PaPd₆Tl (space group P4/mmm, no. 123) / r²SCAN / interband ε2 (3 eV) 17 / interband ε2 (5 eV) 11
Y₃Al (space group Pm3̄m, no. 221) / r²SCAN / magnetisation 0.15 T / spin polarisation at Fermi level 35 %
YPdIn₆ (space group P4/mmm, no. 123) / r²SCAN / resistivity times mean free path along worst axis 22.9 ×10⁻¹⁶ Ω m²
C₁₈H₁₇IO₃ (space group P2₁, no. 4) / r2SCAN+rVV10 shifted to the HSE06 gap / onset of direct absorption at 1 per μm 4.01 eV / theoretical onset above band gap 1.28 eV / onset of direct absorption at 10 per μm 4.49 eV / direct absorption at 589 nm 0.00 per μm / efficiency of an ideal solar cell 0.5 μm thick by direct absorption 1.4 %